Computed values

Si0.5Ge0.5(100)-(2×1), with one H on each dimer atom, etch step (*Ge)(*Si)Si(OH)2 + H2O(g) + H2O(g) → (*Si)Si(OH)3 + *GeH + H2O(g) (H2O breaking the Si-Ge back bond, with a second H2O as the proton's relay; once the site has reacted with 1 H2O), at the Si that starts bonded to O at 1.64, O at 1.65, Si at 2.36 and Ge at 2.40 Å, whose 2.40 Å bond breaks, 1.22 nm² cell | r2SCAN+rVV10 (remark: one random arrangement of the alloy) | μ⊥(TS) − μ⊥(initial surface) per cell, positive toward the vacuum: 0.26 e Å | Hirshfeld (stockholder) charge of the reacting germanium atom in the activated complex: -0.09 e | Hirshfeld (stockholder) charge of the reacting silicon atom in the activated complex: 0.40 e | dipole moment change Δμz per cell (z pointing out of the surface, after minus before the step, any volatile product removed): -0.11 e Å
a-InGaZnO (In:Ga:Zn = 1:2:1), O atom (bonded to 2 In and 2 Zn; 3.95 Å from the defect) at an O vacancy (charge 0; the missing O was bonded to 1 In and 3 Ga; nearest metals Ga at 1.4 Å, In at 2.0 Å, Ga at 2.3 Å, Ga at 2.6 Å and Ga at 3.5 Å) | DFT (r2SCAN) (remark: such values missed their lab check; a learned potential made the glass) | ¹⁷O QCC (C_Q): -2.00 MHz | quadrupolar asymmetry parameter ηQ: 0.68
HfC (Fm3̄m, no. 225), interstitial Re (Reᵢ) | DFT (r2SCAN) (remark: not checked against measurements) | Re defect formation energy (reference: elemental bulk Re): 10.04 eV
beta-Si₃N₄, interstitial P (Pᵢ), defect charge +2, spin moment 1 μB, n_def = 1×10²⁰ cm⁻³, scattering by free carriers excluded, direction-averaged | HSE06 (partly with r2SCAN force constants) + T-matrix and Boltzmann transport (remark: the same calculation in r2SCAN missed its lab check on dopants that give free carriers; the defect's scattering is probably a little low; leaves out scattering by the defect's spin or reorientation; this method makes the pure crystal's conductivity far too high) | thermal resistivity increment ΔW (300 K): 4.9 m K/kW
H₂_ad → 2 H_ad on Rh(211) with a preadsorbed O layer of 7.5 atoms nm⁻², surface cell area 1.07 nm² | harmonic transition-state theory on r2SCAN+rVV10//rev-vdW-DF2 (remark: the same calculation in rev-vdW-DF2 missed its lab check on clean surfaces' barriers; the slab's lower magnetic state isn't used) | log10 kf(200 °C) in s⁻¹: 13.0 | log10 kf(300 °C) in s⁻¹: 13.1 | log10 kf(400 °C) in s⁻¹: 13.1 | lg(k_rev/s⁻¹) at 300 °C, site-normalised, unit coverages: 9.9
*CH₃NCH₂ → *CH₃NCH + *H on NiAl(100) (Al-terminated) | r2SCAN+rVV10//rev-vdW-DF2 (remark: not checked against measurements) | ΔE_rxn (species adsorbed separately): -0.28 eV
clean Ge(100)-p(2×2) with buckled dimers, C atom (bonded to H and 2 C, and to Ge of the surface; one of 2 alike) of intact adsorbed Ru(EtCp)2, at a coverage of 0.78/nm² | r2SCAN+rVV10 (remark: partly dissociated, with a bond stretched by over 18%) | r(C-H): 1.09 angstrom | C-C bond length (min): 1.41 angstrom | C-C bond length (max): 1.49 angstrom | C(adsorbate)-Ge(surface) bond distance: 2.34 angstrom | height along the surface normal, measured from the adsorbate-free slab's topmost heavy atom: 1.0 angstrom
α-cristobalite SiO2(101) with 4.9 single silanols per nm², band of the rock of CH3 bonded to two Al (mixed with the Si-O stretch of OH bonded to Al and Si; the higher in wavenumber of 2 such; one mode per cell) at the reacting site after the step O-SiMe3* + Al2Me6 → O-Al2Me5* + SiMe4 (earlier: SiMe3(NMe2) binds at O-H and loses NMe2 as HNMe2), 1.6 nm² cell | rev-vdW-DF2 (remark: not checked against measurements; the product may have lower forms) | out-of-plane IR intensity per cell: 0.3 km/mol
corundum (Al₂O₃), interstitial Pt (Ptᵢ), charge +1, spin 1/2, about C1 symmetry, nucleus: O with 4 Al at 1.86 to 1.99 Å, 2.48 Å from the atom with the most spin | DD-PBE0 on HSE06 geometries | ¹⁷O A_iso: 9.22 MHz | A_dip(¹⁷O) (A∥ = A_iso + 2A_dip): 1.03 MHz | ¹⁷O NQCC: 2.96 MHz | local spin population from Voronoi analysis: -0.010 electrons
otherwise H-terminated Si(110), gain peak (mostly the Ge-H stretch of GeH3 bonded to Ge) in the infrared difference spectrum (after less before, reacting groups only, field normal to the surface, 20 cm-1 line width) of the step Ge2H6(g) → GeH3* + GeH3* (at two bonded surface atoms (bare Ge and bare Ge)), cell area 1.3 nm² | r2SCAN+rVV10 (remark: not checked against measurements; the product may have lower forms) | IR intensity gained per cell (single-line equivalent at equal height): 4.7 km/mol
H₃PO₄-promoted aqueous-phase hydrolysis of the Si-N linkage in the Si(NH₂)₃-NHSi(CH₃)₃ cluster representing SiCN, microsolvated by 3 extra waters, 1 mol/L etchant, associative route | LC-ωPBE-D3(BJ)/SMD//B3LYP-D4 (remark: this method missed its lab check; the change with temperature is unreliable; probably overstates the barrier, as another protonated group would leave first; another of the molecules may react from a side branch more easily; rough, as its top isn't a saddle; ωB97M-V's Si-N barriers are far below those from measured etch rates) | log10 of the Eyring rate constant per bond (s⁻¹) at 80 °C and 1 M etchant: 5.5 | log10 of the Eyring rate constant per bond (s⁻¹) at 160 °C and 1 M etchant: 7.3
H interstitial close to the Si(001)/Si₄O₅N₂ interface, depth 0.0 Å in amorphous Si₄O₅N₂ measured from interface 1, 1 Si bonds in the +1 charge state, 1 Si bonds in the -1 charge state, EF at VBM(Si), chemical potential from isolated H₂ | DFT (r2SCAN) (remark: one site in one model; includes a wider rearrangement of the stack; not checked against measurements) | formation energy of the defect with charge q = +1: 0.13 eV
CuAl₂ (I4/mcm, no. 140), Cu-site Ru (Ru_Cu), θ phase, 96-atom host supercell | DFT (r2SCAN) | net Bader charge of ruthenium: -3.87 e | d_min(Ru-Cu): 2.51 angstrom | off-center displacement of Ru: 0.00 angstrom | coordination number of Ru: 10 | defect relaxation volume: 4.0 Å^3 | isotropic part of the elastic dipole tensor: 2.9 eV
the reaction N2H4* → 2 NH2* on Ru(0001) precovered with 2.0 tmm per nm², 1.02 nm² cell, tmm: trimethylenemethane | RPBE//rev-vdW-DF2 (remark: any barrier to entering the layer is left out) | TS energy vs. gas-phase reactant: 0.02 eV
lone Na ad-atom directly on InP(110), with no layer in between | r2SCAN+rVV10 (remark: this method missed its lab check on barriers) | activation energy for surface diffusion by hopping, second-lowest-barrier direction: 0.627 eV
substitutional Sb on the Ta site in amorphous Ru₅₀Ta₅₀, site-averaged | RPBE on r2SCAN geometries (remark: not checked against measurements; a learned potential made the glass; only 1 site gave a value; sites were chosen for an easy hop of the host's atom) | binding energy to a neighboring Ta vacancy (positive = attractive): 0.35 eV